According to RPBE, the bcc-Mo Σ17(530) STGB ([001] tilt axis) (remark: not checked against measurements) has a work of separation of 3.92 J m⁻². At the PBEsol + non-self-consistent spin-orbit coupling on rescaled r2SCAN geometries level, a free-standing [111] NW (diameter 0.96 nm) of AlRh in Pm-3m (28 atoms per unit cell, composition Al14Rh14) shows a DOS at EF of 0.826 states/(eV atom). At the HSE06 on r2SCAN geometries level, a Zn atom (bonded to 4 O; to 5 O without the defect; 2.56 Å from the defect) at an O vacancy (charge 0; the missing O was bonded to 2 In and 2 Zn; nearest metals In at 1.4 Å, Zn at 1.8 Å, Zn at 2.6 Å, In at 2.6 Å and Zn at 3.1 Å) in amorphous In-Ga-Zn oxide (In:Ga:Zn = 5:1:3) (remark: such values missed their lab check; a learned potential made the glass) shows a C_Q (e²qQ/h) of ⁶⁷Zn of 36.1 MHz. At the r2SCAN-D4//ωB97X-D3(BJ) level, dissociative electron attachment to gas-phase RhCl3 yielding Cl⁻ and RhCl2 (remark: not checked against measurements; a ground state's spin is unsure) shows a 0 K thermochemical limit for the reaction of -1.26 eV. According to ωB97X-V, the product-side complex on the gas-phase ligand-exchange pathway from MoOF4 + AlI3 to MoOF3I + AlFI2 (singlet spin state) has a distance between the Mo and F atoms whose bond is broken in the reaction of 2.26 Å, a MBO of the Mo–F bond that breaks in the reaction of 0.29, a distance between the Al and I atoms whose bond is broken in the reaction of 5.06 Å, a MBO of the Al–I bond that breaks in the reaction of 0.00, a Mo–I distance (bond formed in the reaction) of 2.57 Å and a Mo–I Mayer BO (bond made in the reaction) of 1.35. According to DD-r2SCAN, a Pt_Si center in beta-N4Si3 (M_tot = 0 μ_B at q = -2, M_tot = 1 μ_B at q = -3) (remark: the spin is unsure) has a mass-weighted structural difference ΔQ = (Σ mi ΔR_i²)^½ between charge states -2 and -3 of 4.43 amu^½ Å and a maximum ionic displacement between the -2 and -3 charge states of 0.58 Å. At the optB88-vdW//rev-vdW-DF2 level, a (110) slab of AlPd in P213 (outer planes as cut: Pd/AlPd/Al/Al at depths of 0.0/0.7/1.4/1.8 Å) (remark: not checked against measurements) shows a work function φ of 4.8 eV. At the detailed balance with unit sticking on r2SCAN+rVV10//rev-vdW-DF2 level, RuF5 adsorbed on the Ru (0001) facet (remark: the same calculation in rev-vdW-DF2 missed its lab check on binding energies) shows a log10 of the desorption rate constant in s⁻¹ at 200 °C of -33.4, a log10 of the desorption rate constant in s⁻¹ at 300 °C of -24.4 and a log10 of the desorption rate constant in s⁻¹ at 400 °C of -18.1.